Computed values

HSE06 on r²SCAN geometries gives a Zn atom (neighbours O at 1.78, 1.79 and 2.34 Å; nearest metal In at 2.96 Å; 2.69 Å from the defect) at an O vacancy (charge +1; the missing O was bonded to 2 In and 1 Zn; nearest metals In at 2.0 Å, In at 2.5 Å, Zn at 2.7 Å, Ga at 3.3 Å and In at 3.6 Å) in reduced-density amorphous InGaZnO4 (ρ = 4.75 g cm⁻³) (remark: a learned potential made the glass; this form is never the stable one in HSE06) a s-orbital spin population in the atom's PAW sphere of -0.006 electrons, a p spin population ρp inside the atom's PAW sphere of 0.009 electrons and an on-site d spin population (PAW sphere) of 0.022 electrons.
r2SCAN meta-GGA gives an O atom (neighbours In at 2.07 Å (which has 4 O), In at 2.13 Å (4 O), In at 2.40 Å (6 O); 2.1 Å from the defect) at an O vacancy (charge +1; the missing O was bonded to 4 In; nearest metals In at 1.9 Å, In at 2.1 Å, In at 2.3 Å, In at 2.8 Å and Zn at 3.8 Å) in a-InGaZnO (In:Ga:Zn = 3:1:1) (remark: a learned potential made the glass; the structure isn't a minimum in HSE06; this form is never the stable one in HSE06) a s-orbital spin population in the atom's PAW sphere of 0.006 electrons and a p spin population ρp inside the atom's PAW sphere of 0.071 electrons.
HSE06 on r²SCAN geometries predicts that a Ga atom (neighbours O at 1.85, 1.86 and 1.91 Å; nearest metal Zn at 3.07 Å; 1.67 Å from the defect) with the most spin in its sphere at an O vacancy (charge +1; the missing O was bonded to 1 Ga and 2 Zn; nearest metals Ga at 1.7 Å, Zn at 2.0 Å, Zn at 2.1 Å, Zn at 3.0 Å and Ga at 3.5 Å) in amorphous In-Ga-Zn oxide (In:Ga:Zn = 2:1:3) (remark: a learned potential made the glass; this form is never the stable one in HSE06) has a s-orbital spin population in the atom's PAW sphere of 0.107 electrons, a p spin population ρp inside the atom's PAW sphere of 0.110 electrons and an on-site d spin population (PAW sphere) of 0.006 electrons.
r2SCAN meta-GGA gives an O atom (neighbours Ga at 1.87 Å (which has 4 O), Zn at 1.91 Å (3 O), Zn at 1.96 Å (4 O); 2.8 Å from the defect) at an O vacancy (charge +1; the missing O was bonded to 4 Zn; nearest metals Zn at 1.8 Å, Zn at 2.0 Å, Zn at 2.1 Å, Ga at 2.9 Å and Zn at 3.0 Å) in amorphous gallium zinc oxide with an atomic Ga:Zn ratio of 1:2 (remark: a learned potential made the glass; this form is never the stable one in HSE06) a s-orbital spin population in the atom's PAW sphere of 0.004 electrons and a p spin population ρp inside the atom's PAW sphere of 0.044 electrons.